{"compound": "Si-terminated PtSi(011) surface with one Si atom at 5.1 Å depth replaced by F", "system": "axes b < a < c", "method": "RPBE on rescaled rev-vdW-DF2 geometries", "remark": "the same calculation in rev-vdW-DF2 missed its lab check on pure metals", "F_Si defect formation energy with chemical potentials fixed by gas-phase HF minus ½ H2 for F and the elemental solid for Si [eV]": 2.58}